Calculations on the reaction HfCp(NH)Cl2* → Hf(HCl)CpNCl* on Hf/N-terminated HfN(100) with r2SCAN+rVV10//rev-vdW-DF2 (remark: the same calculation in rev-vdW-DF2 missed its lab check; no saddle, and the path may rise further) yield a maximum energy along the proposed reaction path, relative to the adsorbed reactant of 3.34 eV.